Calculated properties

At the r²SCAN level, triclinic ordered Pt5Sn0.5Ge0.5 (P-1) shows a density of electronic states g(E) within roughly 0.4 eV on either side of the Fermi level of 0.763 states/eV per atom, a max. Γ phonon freq. (computed cell) of 194.6 cm⁻¹ and a mixing energy relative to Pt5Ge and Pt5Sn in the C2/m structure of 16.52 meV/atom.